Formula	Symmetry	Theory	Surface formation energy [J/m²]
intermetallic Nb3V2Mn7(10-17) surface	R3m, rhombohedral	r2SCAN	2.47
GeTcO4(100) surface	I4_1md, tetragonal	r2SCAN	1.20